formula	case	functional	remark	gas-phase electronic contribution to the activation free energy at 25 °C [kJ/mol]	continuum solvation component of the Gibbs free energy barrier at 25 °C [kJ/mol]	ΔZPVE term in ΔG‡ (25 °C) [kJ/mol]	thermal enthalpy component of the free energy barrier at 25 °C [kJ/mol]	ΔG‡ − ΔH‡ at 25 °C (entropic term, −TΔS‡) [kJ/mol]
aqueous cleavage of the In-O bond of In(OH)2(H2O)-OZn(OH)(H2O)2 (a cluster model of an oxide of In, Ga, Zn or Sn, such as IGZO or ITO) by HF with H3O⁺	reactants plus 3 explicit H2O, preformed etchant complex conc. 1 M, incoming group attaches to the metal first	ωB97M-V/SMD//B3LYP-D4	this method missed its lab check; the metal has fewer neighbors than in many solids, so may react far more easily than its film; the metal may hold too few waters; ωB97M-V's barriers on metals are below measured ones; forms with a further bridge, which can be much lower, were left out	72.5	-24.8	-5.3	-4.8	10.6